{"compound": "NaBeAs", "space_group": "P4/nmm", "method": "GGA-PBEsol", "remark": "doubtful: two programs disagree under PBEsol", "electron band mass [m₀]": 0.34}
{"compound": "Bi4Se3Te3", "space_group": "R3m", "system": "+1.6% uniaxial strain along [11-20]", "method": "r²SCAN+D3(BJ)", "V/N [Å3/atom]": 32.0}